Simulation summary

With DFT-HSE06, we obtain for an N dangling bond (backed by two Si) near the interface of nitrided SiO2 on Si0.75Ge0.25(110) strained to Si (distance from interface 2 into the Si₀.₇₅Ge₀.₂₅: 0.2 Å) (remark: one site in one model; one charge is only metastable; the defect moves or rebonds away from this site; this method failed its lab check on Si and SiC) a transition level above valence band of Si0.75Ge0.25 (0/-1) of 1.11 eV, a transition level below conduction band of Si0.75Ge0.25 (0/-1) of -0.21 eV, a transition level above valence band of amorphous SiO2 (0/-1) of 5.01 eV and a transition level below conduction band of amorphous SiO2 (0/-1) of 2.46 eV.

With TASK, we obtain for DB_Si (Ge2O back-bond configuration) near the Si₀.₇₅Ge₀.₂₅(001)/SiO₂/HfO₂ interface (Si₀.₇₅Ge₀.₂₅ at the in-plane lattice constant of Si) (interface 4: lower (001) face of Si₀.₇₅Ge₀.₂₅ abutting SiO₂, 0.4 Å into Si₀.₇₅Ge₀.₂₅) (remark: one site in one model; one charge is only metastable; the same calculation in HSE06 failed its lab check on Si and SiC) a transition level above valence band of Si0.75Ge0.25 (+1/0) of -0.43 eV.